Compound	Space group	Theory	Mean nearest-neighbour (NN) distance of potassium for a coordination number of 7 [Å]	Mean nearest-neighbour (NN) distance of rubidium for a coordination number of 7 [Å]
ordered Cs$_{0.5}$Rb$_{0.5}$KAuBi	Pm	DFT (r2SCAN)	3.752	3.745